{"formula": "the reaction CHC* → CH* + C* on Rh(111) precovered with 4.0 I per nm²", "case": "1.01 nm² cell", "xc": "harmonic transition-state theory on optB88-vdW//rev-vdW-DF2", "remark": "the same calculation in rev-vdW-DF2 missed its lab check on clean surfaces' barriers; the saddle has no imaginary mode on a rigid slab; the barrier may be too low, as DFT didn't follow the whole path", "200 °C forward rate constant, log10(k/s⁻¹)": 4.6, "300 °C forward rate constant, log10(k/s⁻¹)": 6.1, "400 °C forward rate constant, log10(k/s⁻¹)": 7.2, "common logarithm of the rate constant of the back reaction in s⁻¹ per site, at 300 °C and unit coverages": 2.8}
{"formula": "the reaction Ni(CH3CH(CH2)CH3)Cl* → NiCl* + CH3CH(CH2)CH3* on Al/Ni-terminated NiAl(110)", "xc": "harmonic transition-state theory on r²SCAN+rVV10//rev-vdW-DF2", "remark": "the same calculation in rev-vdW-DF2 missed its lab check on barriers", "200 °C forward rate constant, log10(k/s⁻¹)": 5.6, "300 °C forward rate constant, log10(k/s⁻¹)": 6.9, "400 °C forward rate constant, log10(k/s⁻¹)": 7.7, "common logarithm of the rate constant of the back reaction in s⁻¹ per site, at 300 °C and unit coverages": 11.5}